Simulation summary

tetragonal CaRh₂Ge₂ (#139)
functional: r2SCAN meta-GGA
ratio of absorption cross-section to particle volume for a small sphere suspended in water at wavelengths of 400 to 700 nm: 18 μm²/μm³
ratio of absorption cross-section to particle volume for a small sphere suspended in water at wavelengths of 700 to 1350 nm: 6.5 μm²/μm³

monoclinic V₂W₃Al (#12)
functional: r2SCAN meta-GGA
plasma frequency: 2.64 eV
√⟨v_F²⟩: 2.36 ×10⁵ m/s
bulk resistivity × electron mean free path: 18.3 ×10⁻¹⁶ Ω m²
ω_p,min: 2.29 eV
largest principal value of ω_p: 2.99 eV
ρ_0λ along the best axis: 15.5 ×10⁻¹⁶ Ω m²

orthorhombic Ca₂Ru₂Al (#71)
functional: r2SCAN meta-GGA
elastic constant C11: 154 GPa
elastic constant C12: 97.8 GPa
elastic constant C13: 33.5 GPa
elastic constant C22: 184 GPa
elastic constant C23: 56.0 GPa
elastic constant C33: 110 GPa

YMnGeO5 (P-1)
functional: r2SCAN+U
K/μ: 2.45
P-wave velocity V_P: 6.52 km/s
transverse acoustic velocity: 3.35 km/s
average elastic wave velocity v_m: 3.75 km/s
Debye temperature θ_D: 490 K
κ_ph,min: 1.4 W/(m K)